MgZnAl in Imma
functional: WC
density of states within about 0.2 eV of the Fermi level: 0.376 states/eV per atom

K2CaSnS4 in P2/m
functional: PBEsol
transverse speed of sound in a polycrystal: 2.853 km/s
elastic Debye temperature: 324.1 K

HgZn4SSe4 in I-4m2
functional: r2SCAN
lowest optical phonon at the zone centre (negative if imaginary): 21.96 cm⁻¹

W3TeSe8 in R-3m
functional: rVV10
bulk modulus: 34 GPa

SrB2SiS6 in P1, constrained to the BaB2SiS6 lattice
functional: evGW0@r2SCAN
computed band gap: 4.52 eV

SnSi6C in Pm, -0.75% biaxial strain in the (100) plane
functional: PBEsol
energy relative to the unstrained cell: 1.476 meV/atom
mean in-plane stress, positive in tension: -1.742 GPa

RbGaGeBrCl5 in P1
functional: PBEsol
static permittivity: 13.6

V7W in I4/mmm
functional: HSE06
computed band gap: 0.00 eV

Sr2PdZn in R3m
functional: LDA
energy of formation: -0.45 eV per atom

Si3C in P-4m2
functional: r2SCAN
density of states within about 0.2 eV of the Fermi level: 0.086 states/eV per atom

Ti2V2Au in I4/mmm
functional: LDA
volume: 14.5 Å³ per atom

hcp Lu, (11-20) plane strained biaxially by +2%
functional: PET-OMat-S (machine-learned potential)
lowest optical phonon at the zone centre (negative if imaginary): 64.58 cm⁻¹